First-principles data

| formula | space group | system | theory | result |
|---|---|---|---|---|
| rhombohedral Ac4Ir2I | R-3m, No. 166 | - | r2SCAN+D4 | shear modulus 17 GPa; Young's modulus 43 GPa |
| orthorhombic Sr4Cu2O7 | Cmmm, No. 65 | (311) surface | r2SCAN+rVV10 | surface energy 0.89 J/m2 |
| SnIrTe | P21/c | - | r2SCAN+rVV10 | formation energy -0.41 eV/atom |
| tetragonal InSn2Sb | I-42d, No. 122 | - | Boltzmann equation in r2SCAN+rVV10 | mean width of the phonons, as a share of their frequency, in r2SCAN with dispersion forces at 300 K 1.2 % |